Computed values

kurgantaite (SrCaB₅O₉Cl·H₂O), p-type transport by r2SCAN + spin-orbit coupling => peak thermoelectric power factor per relaxation time at 300 K 9.1 ×10¹⁰ W/(m K² s), peak thermoelectric power factor per relaxation time at 600 K 9.2 ×10¹⁰ W/(m K² s), peak thermoelectric power factor per relaxation time at 900 K 8.1 ×10¹⁰ W/(m K² s)
MgGa₂GeN₄ [I4̄2m, #121], p-type transport by r2SCAN + spin-orbit coupling => peak thermoelectric power factor per relaxation time at 300 K 27 ×10¹⁰ W/(m K² s), peak thermoelectric power factor per relaxation time at 600 K 68 ×10¹⁰ W/(m K² s), peak thermoelectric power factor per relaxation time at 900 K 95 ×10¹⁰ W/(m K² s)
Bi2O2S [Pnnm], electrons by HSE06 + spin-orbit coupling => maximum PF/τ at 300 K with a Seebeck coefficient of at least 100 μV/K in magnitude 2.1 ×10¹⁰ W/(m K² s), maximum PF/τ at 600 K with a Seebeck coefficient of at least 100 μV/K in magnitude 5.9 ×10¹⁰ W/(m K² s), maximum PF/τ at 900 K with a Seebeck coefficient of at least 100 μV/K in magnitude 16 ×10¹⁰ W/(m K² s)
Ba2SrGa2As4 [C2/m], electrons by HSE06 + spin-orbit coupling => peak thermoelectric power factor per relaxation time at 300 K 11 ×10¹⁰ W/(m K² s), peak thermoelectric power factor per relaxation time at 600 K 25 ×10¹⁰ W/(m K² s), peak thermoelectric power factor per relaxation time at 900 K 37 ×10¹⁰ W/(m K² s)
Sr₂ScInS₅ (strontium scandium indium sulfide) [Cmc2₁, #36], n-type carriers by HSE06 + spin-orbit coupling => peak thermoelectric power factor per relaxation time at 300 K 4.7 ×10¹⁰ W/(m K² s), peak thermoelectric power factor per relaxation time at 600 K 14 ×10¹⁰ W/(m K² s), peak thermoelectric power factor per relaxation time at 900 K 23 ×10¹⁰ W/(m K² s)
intermetallic TbAuSn [P6₃mc, #186], n-type carriers by r2SCAN + spin-orbit coupling (remark: The undoped crystal's own electrons and holes change the coefficient by 10 μV/K or more up to 10²¹ per cm³ at 300 K, up to 10²¹ at 600 K and up to 10²¹ at 900 K, and the second set's often at heavier doping and lower temperature too. Those values hang on the overlap, and on giving electrons and holes the same relaxation time. r2SCAN can close a real gap. In the DFT code and without spin-orbit coupling, HSE06 gives these bands no gap) => peak thermoelectric power factor per relaxation time at 300 K 6.5 ×10¹⁰ W/(m K² s), peak thermoelectric power factor per relaxation time at 600 K 17 ×10¹⁰ W/(m K² s), peak thermoelectric power factor per relaxation time at 900 K 23 ×10¹⁰ W/(m K² s)
Zn2SiSe4 [I-42m], holes by HSE06 + spin-orbit coupling => peak thermoelectric power factor per relaxation time at 300 K 32 ×10¹⁰ W/(m K² s), peak thermoelectric power factor per relaxation time at 600 K 57 ×10¹⁰ W/(m K² s), peak thermoelectric power factor per relaxation time at 900 K 62 ×10¹⁰ W/(m K² s)
MoO₂F₂ [Cmcm, #63], n-type carriers by r2SCAN + spin-orbit coupling => peak thermoelectric power factor per relaxation time at 300 K 14 ×10¹⁰ W/(m K² s), peak thermoelectric power factor per relaxation time at 600 K 33 ×10¹⁰ W/(m K² s), peak thermoelectric power factor per relaxation time at 900 K 57 ×10¹⁰ W/(m K² s)
B₆P [R3̄m, #166], p-type transport by HSE06 + spin-orbit coupling => peak thermoelectric power factor per relaxation time at 300 K 25 ×10¹⁰ W/(m K² s), peak thermoelectric power factor per relaxation time at 600 K 62 ×10¹⁰ W/(m K² s), peak thermoelectric power factor per relaxation time at 900 K 97 ×10¹⁰ W/(m K² s)
BaP10 [Cmc21], holes by HSE06 + spin-orbit coupling => peak thermoelectric power factor per relaxation time at 300 K 11 ×10¹⁰ W/(m K² s), peak thermoelectric power factor per relaxation time at 600 K 18 ×10¹⁰ W/(m K² s), peak thermoelectric power factor per relaxation time at 900 K 23 ×10¹⁰ W/(m K² s)
Sr2InTaO6 [C2/m], electrons by HSE06 + spin-orbit coupling => peak thermoelectric power factor per relaxation time at 300 K 6.4 ×10¹⁰ W/(m K² s), peak thermoelectric power factor per relaxation time at 600 K 13 ×10¹⁰ W/(m K² s), peak thermoelectric power factor per relaxation time at 900 K 19 ×10¹⁰ W/(m K² s)
In₂TeSe₄ [I4/m, #87], p-type transport by r2SCAN + spin-orbit coupling => peak thermoelectric power factor per relaxation time at 300 K 39 ×10¹⁰ W/(m K² s), peak thermoelectric power factor per relaxation time at 600 K 49 ×10¹⁰ W/(m K² s), peak thermoelectric power factor per relaxation time at 900 K 51 ×10¹⁰ W/(m K² s)